Simulation summary

With r2SCAN, we obtain for BaIrP (Cmce) a mean imaginary dielectric constant ε₂ due to interband transitions at wavelengths of 800 to 2500 nm of 12.
Calculations on monoclinic I3OU (#12) with r²SCAN+rVV10 yield a ⟨V_Bader⟩(U) of 18.1 Å3, a ⟨V_Bader⟩(O) of 12.6 Å3 and a ⟨V_Bader⟩(I) of 46.2 Å3.
With r2SCAN, we obtain for tetragonal In2MnPd9 (#123) an electronic density of states at the Fermi level N(EF) of 0.66 per eV per atom.
With r²SCAN+rVV10, we obtain for RbLiIrCl6 (P312) an average volume per atom of 28 A^3/atom.